Calculated properties

| crystal | space group | system | theory | remark | result |
|---|---|---|---|---|---|
| xenotime YPO4 | I41/amd | (110) surface, 9.7 Å film | PBE0 | - | E<sub>vac</sub> − E<sub>VBM</sub> 8.90 eV |
| orthorhombic BaCl<sub>2</sub> | - | - | r²SCAN | - | calculated width of the largest electronic gap close to E<sub>F</sub> 5.541 eV; calculated gap between the highest occupied and lowest unoccupied levels 5.541 eV |
| orthorhombic GeS | Pnma, orthorhombic | 2D form, 1 layer | LDA | - | formation enthalpy -0.24 eV/atom |
| PbAs2O6 | P-31m | - | MACE-MPA-0 (machine-learned potential) | - | mean atomic volume 13.3 Å^3/atom |
| MoSe<sub>4</sub>W | - | Sb at the W position (Sb<sub>W</sub>) in a sheet, 1 in 6 | PBE | - | unit cell dimension a 3.391 Å; lattice constant b 5.868 Å; out-of-plane distance between the outermost atoms 3.353 Å; ⟨d<sub>NN</sub>⟩ (dopant site, 6-fold coordination) 2.736 Å; relative change in area per atom 4.161 % |
| AlGaO<sub>3</sub> | R-3, rhombohedral | Hg at the Ga position (Hg<sub>Ga</sub>), 1 in 8 | PBEsol | - | unit cell dimension a 4.934 Å; lattice parameter c 13.37 Å; ⟨d<sub>NN</sub>⟩ (dopant site, 6-fold coordination) 2.235 Å; relative variation of the volume per atom 2.844 % |
| AlGaN<sub>2</sub>(11-20) surface | P3m1, trigonal | 9.5 Å film | HSE06@PBE | - | calculated lowest direct bandgap 3.470 eV |
| GeO<sub>8</sub>Sn<sub>3</sub> | Cmmm, orthorhombic | neutral O vacancy (V<sub>O</sub>) (site 1 of 3), 48-atom cell | HSEsol | - | calculated width of the largest electronic gap close to E<sub>F</sub> 2.174 eV; calculated gap between the highest occupied and lowest unoccupied levels 2.174 eV |
| AlHf | P-6m2, hexagonal | - | r2SCAN+rVV10 | - | calculated band gap 0.00 eV |
| CoNiSi<sub>4</sub>(11-20) surface | R-3m, rhombohedral | 3.8 Å film | PBEsol | doubtful | electronic density of states near the Fermi level (within about 0.2 eV) 0.514 states/eV per atom |
| AlCu<sub>2</sub>InO<sub>4</sub> | R-3m, rhombohedral | Pb at the In position (Pb<sub>In</sub>), 1 in 4 | HSEsol | doubtful | net magnetic moment of the simulation cell (spin only) 0.500 Bohr magnetons; largest on-site spin moment 0.121 Bohr magnetons |
| CuO | P42/mmc | - | LDA+U | - | electronic density of states near the Fermi level (within about 0.2 eV) 0.501 states/eV per atom; Fermi-surface average of v<sub>F</sub> 3.429 10⁵ m/s |
| Al3InPAs3 | Pmm2 | - | PBE | - | polycrystalline transverse sound velocity 3.106 km/s; Debye temperature from elastic wave velocities 355.5 K |
| monoclinic HfO<sub>2</sub>(010) surface | - | 7.8 Å film | PBE | - | E<sub>vac</sub> − E<sub>VBM</sub> 3.68 eV |
| Mo<sub>2</sub>SSe<sub>3</sub> | P3m1, trigonal | - | HSE06 | - | calculated width of the largest electronic gap close to E<sub>F</sub> 1.265 eV; calculated gap between the highest occupied and lowest unoccupied levels 1.265 eV |
| BCoFe | Fmmm, orthorhombic | neutral B vacancy (V<sub>B</sub>), 36-atom cell | PBEsol | - | average outward movement of the atoms coordinating the defect site -0.014 Å; max. displacement of host atoms 0.040 Å |
| CdMg<sub>2</sub>O<sub>5</sub>Zn<sub>2</sub> | R3m, rhombohedral | Fe at the Zn position (Fe<sub>Zn</sub>) (site 2 of 2), 16.7% Fe | r²SCAN | doubtful: the moment doesn't fit the electron count, so bands are partly filled on this k-mesh | net magnetic moment of the simulation cell (spin only) 4.559 Bohr magnetons; largest on-site spin moment 3.840 Bohr magnetons |
| InTe | R3m | sheet, 3 layers | HSE06@PBE | doubtful | E<sub>vac</sub> − E<sub>VBM</sub> 5.01 eV |
| AlO<sub>4</sub>Ta(001) surface | P2/c, monoclinic | 9.9 Å film | HSE06@PBE | - | E<sub>vac</sub> − E<sub>VBM</sub> 8.01 eV |
| Ba<sub>2</sub>LaO<sub>6</sub>Sb | R-3, rhombohedral | Mg at the La position (Mg<sub>La</sub>), 1 in 4 | PBE | doubtful | net magnetic moment of the simulation cell (spin only) 0.001 Bohr magnetons; largest on-site spin moment 0.000 Bohr magnetons |
| AuBiCuSn | Pmm2, orthorhombic | Pb at the Sn position (Pb<sub>Sn</sub>) (next to 4 Au and 2 Cu), 25% Pb | PBE | - | electronic density of states near the Fermi level (within about 0.4 eV) 0.407 states/eV per atom |
| Al<sub>2</sub>Cu<sub>2</sub>Pt(001) surface | C2/m, monoclinic | 8.9 Å film | PBE | - | average nearest-neighbor distance 2.490 Å; vertical distance between the film's topmost and bottommost nuclei 7.400 Å; separation of the closest pair of atoms 2.471 Å |
| Sb<sub>2</sub>Se<sub>3</sub> | - | I at the Se position (I<sub>Se</sub>) (site 1 of 3) in a sheet, 5.56% I | LDA | - | net magnetic moment of the simulation cell (spin only) 0.997 Bohr magnetons; largest on-site spin moment 0.238 Bohr magnetons |
| CaSSrTe(11-20) surface | R3m, rhombohedral | 8.8 Å film | SevenNet-0 (machine-learned potential) | - | surface energy 0.56 J/m^2 |